| crystal | theory | energy change on moving from the terrace to the foot of the step [eV] |
|---|---|---|
| a single Ir adatom at a B step (with a triangular microfacet) of Ir(111) | RPBE | -0.972 |